First-principles data

Calculations on Sr2B5O9(OH)·H2O (P1) with r2SCAN yield a net magnetic moment of 0.0 μB/atom. Calculations on In3SbTe2 (P-3m1, no. 164) with r²SCAN+rVV10 yield a formation energy of -0.3 eV/atom. With r2SCAN, we obtain for a (001) slab of YPt3Cu6Au3 (Imm2, no. 44) a surface energy of 1.4 J/m2. With r²SCAN0, we obtain for PbSc7In7TiF48 (P1, no. 1) a volume of 16 Å³/atom. With r²SCAN+rVV10, we obtain for a (012) slab of TeClF5 (P1, no. 1) a surface energy of 0.1 J/m2. Calculations on TeSe (P1, no. 1) with r²SCAN+rVV10 yield a shear modulus of 14 GPa and a Young's modulus of 35 GPa. With r²SCAN+rVV10, we obtain for a neutral S vacancy in Ba4Sr12LaAsS16 (I4/m) a change of the net moment by a vacancy of 0.03 μB. Calculations on Hf6Ga3Ge6SiTe2 (I-4m2, no. 119) with r²SCAN+rVV10 yield a calculated band gap of 0.0 eV. Calculations on SrCaBe3O5 (P3, no. 143) with r²SCAN+rVV10 yield a density of 3.29 g/cm³ and a cohesive energy of 6.01 eV/atom. With HSE06 (on a learned potential's structures, which DFT didn't relax again where its forces were small, with any size correction from that potential's own relaxations, and in HSE06's lattice), we obtain for ZnSn2O5 (Cmcm) (ion: Cu, by: interstitial, directions: 1) a migration barrier for interstitial Cu along the easiest path, by HSE06 of 1.37 eV. Calculations on Cd5(SH)2S3Br2 (P21/m, no. 11) with HSE06+D3 yield a volume of 24 Å³/atom. Calculations on a (102) slab of Cd4PoSe3 (I-42m, no. 121) with r2SCAN yield an ionization energy of 5.7 eV. Calculations on a (023) slab of YHf2GaN (Cmcm, no. 63) with r2SCAN yield a surface energy of 1.7 J/m2. Calculations on a (001) slab of AgNb2F12 (P-1, no. 2) with r²SCAN+rVV10 yield a semilocal ionisation energy of 9.28 eV and a semilocal electron affinity of 7.94 eV. Calculations on Li11Zr24N36 (Pmmm, no. 47) with r2SCAN yield a formation energy of -1.7 eV/atom. With r2SCAN, we obtain for NiCu2Sn4 (C2/m, no. 12) a calculated band gap of 0.0 eV. With r²SCAN+rVV10, we obtain for Y6BeC5 (P63/mcm, no. 193) a net magnetic moment of 0.0 μB/atom. Calculations on a (30-1) slab of AgAu2Sc2InO6 (C2/m, no. 12) with r2SCAN yield a surface energy of 0.8 J/m2. With r²SCAN+rVV10, we obtain for La6FeTe8 (I-4, no. 82) a volume of 30 Å³/atom. With revTPSS, we obtain for Ca2Ta8C9 (R-3m, no. 166) a net magnetic moment of 0.0 μB/atom. Calculations on the (111) surface of cubic Ag2O (Pn-3m) with r2SCAN yield an ionization energy of 5.3 eV. With r2SCAN, we obtain for GaAl12 (P-1, no. 2) a bulk modulus of 90 GPa. With r²SCAN+rVV10, we obtain for KHg2AlTe4 (I-42m, no. 121) a formation energy of -0.5 eV/atom. Calculations on a (103) slab of CsHg4 (I4/mmm, no. 139) with r2SCAN yield an adsorption energy of whole H2O in r2SCAN of -0.43 eV. With r2SCAN, we obtain for Li2ZnNi3O8 (P213) a density of 4.93 g/cm³, an energy above competing phases of -4 meV/atom and a cohesive energy of 4.33 eV/atom. With HSE06, we obtain for CsSi (C2/c) a calculated band gap of 2.1 eV. With r2SCAN, we obtain for K2Cu3Si4O8Te2 (P-3m1, no. 164) a density of 3.40 g/cm³, an energy above competing phases of 145 meV/atom, a cohesive energy of 5.11 eV/atom and a states at Fermi level of 0.17 per eV per atom. With r2SCAN, we obtain for a (10-17) slab of Mg6Ni13Rh3Si7 (R3m, no. 160) (without spin polarization) a surface energy of 1.9 J/m2. With HSE06, we obtain for ZnInO(PO4) (Pnnm) a calculated band gap of 4.0 eV. With the study of a defect (r²SCAN, against HSE06's band edges, with one trapped carrier's self-interaction removed), we obtain for Cu_i in Be4SiN4 (Pnnm, no. 58) a defect's formation energy in mid-gap, under the growth that favours it of 4.99 eV and a mid-gap cost of interstitial Cu from its element of 4.99 eV. Calculations on a (0001) slab of PbIn6Hf(BO3)8 (R-3, no. 148) with r2SCAN yield a surface energy of 1.0 J/m2. With band alignment in G0W0 (on r²SCAN's bands), we obtain for a (11-20) slab of RbKSe2 (P-62m, no. 189) (remark: from the mean of two faces 0.3 eV apart; about 0.9 eV more on a face of like energy) an ionisation energy by G0W0 of 4.41 eV and an electron affinity by G0W0 at the most stable face of 1.21 eV.